Simulation summary

| formula | space group | system | theory | remark | ionization potential [eV] |
|---|---|---|---|---|---|
| SrS$_{3}$ (strontium trisulfide) | P$\bar{4}$2$_{1}$m, no. 113 | (100) slab, d$_{slab}$ = 10.0 Å | r²SCAN | - | 5.4 |
| ScTe$_{4}$ | - | (100) surface slab, thickness ≈ 13 Å | SCAN+rVV10 | - | 5.2 |
| YWN3 | Ama2 | (100) surface, 5.6 Å film | LDA | - | 4.3 |
| MgCuAs | - | (11$\bar{2}$0) surface slab, thickness ≈ 8 Å, indices referred to the ordered cell, Hg substituted for the outermost Mg | PBEsol | - | 4.7 |
| ordered Mg$_{0.5}$Zn$_{0.5}$O(100) surface | Pmmn, no. 59 | d$_{slab}$ = 6.0 Å | LDA | - | 4.9 |
| ordered Ge$_{0.75}$Si$_{0.25}$(010) surface | Pmc2$_{1}$, no. 26 | hydrogen-terminated film, 20.6 Å thick | PBEsol | - | 4.2 |
| YGaSe$_{2}$(11$\bar{2}$0) surface | R$\bar{3}$m, no. 166 | d$_{slab}$ = 4.0 Å | BEEF-vdW | - | 5.3 |
| Pb$_{2}$CGe(11$\bar{2}$0) surface | R3m, no. 160 | d$_{slab}$ = 4.0 Å | PBEsol | doubtful: the cells may differ in a second way, such as a distortion that only some of them made, so their differences needn't come from the stated change | 4.5 |
| Li2BaAs2 | I4/mmm | (100) surface, 6.7 Å film | PBEsol | - | 2.8 |
| BeZn3Se4 | R3m | (11-20) surface, 3.9 Å film | r²SCAN | - | 6.2 |
| Pb$_{2}$CdSnTe$_{4}$(110) surface | P4mm, no. 99 | d$_{slab}$ = 9.5 Å | PBEsol | - | 4.1 |
| ZrGeSeTe$_{3}$ | Cmc2$_{1}$, no. 36 | 2D form, N = 2 layers | HISS+SOC | - | 5.2 |